nevskite (BiSe), +1% biaxial strain in the (0001) plane by PBE+D3(BJ) → computed band gap 0.0 eV
Co2Au3In3 in P3m1 by LDA → density of states within about 0.2 eV of the Fermi level 0.522 states/eV per atom, spin polarisation near the Fermi level -20.65 %, largest spin moment on one atom 1.558 μB
Tl2TiF6 in P-3m1, #164 by PET-MAD-S 1.6 (machine-learned potential) → elastic constant C44 14.40 GPa, Poisson's ratio (Hill average) 0.316, longitudinal speed of sound in a polycrystal 2.874 km/s, transverse speed of sound in a polycrystal 1.490 km/s, elastic Debye temperature 196.8 K
1T-PtSe2 in P-3m1, #164 by r2SCAN+rVV10 (remark: without LO-TO splitting) → top optical phonon 227 cm-1
ordered In0.25Ga0.75Se0.25S0.75 in P3m1, #156, -3% uniaxial strain along [0001] by PBE+D3(BJ) → lattice constant a 3.716 Å, lattice constant c 15.31 Å, density 4.526 g/cm³, mean distance to the nearest neighbour 2.424 Å, shortest distance from In to its first shell of neighbours 2.495 Å, longest distance from In to its first shell of neighbours 2.603 Å
K2Ag2GeSe4 in Fddd by r2SCAN (remark: without LO-TO splitting) → top optical phonon 284 cm-1
NaLaZr2O6 in Fm-3m, #225 by PBEsol → computed band gap 2.6 eV
Au6CSi2 in P-62m, #189, at 8 GPa by PBE+D3 → density of states within about 0.2 eV of the Fermi level 0.389 states/eV per atom